First-principles data

According to HSE06, a Mg substitutional on Hf adjacent to a H interstitial in monoclinic HfO$_{2}$ (P2$_{1}$/c) (total magnetic moment 1 μB for q = -2 and 0 μB for q = -3, metastable configuration at q = -2) (remark: one charge is never the lowest (negative U); the pair isn't bound at some charges; such energies were too low in their lab check) has a vertical photoionization energy (electron release from charge -3) of 4.30 eV.

According to r2SCAN, a Sc substitutional on Al adjacent to a H interstitial in AlN (total magnetic moment 0 μB for q = +1 and 1 μB for q = 0, metastable configuration at q = 0) (remark: one charge is never the lowest (negative U); such energies were too low in their lab check) has a vertical photoionization energy (electron release from charge 0) of 1.83 eV and a vertical emission energy if radiative (hole capture at charge 0) of 3.08 eV.

According to DD-r2SCAN, a native O interstitial in HfZrO$_{4}$ (Pc) (total magnetic moment 0 μB for q = +2 and 1 μB for q = +1, metastable configuration at q = +1) (remark: one charge is never the lowest (negative U); the host also self-traps holes; such values missed their lab check) has a vertical photoionization energy (hole release from charge +2) of 5.58 eV.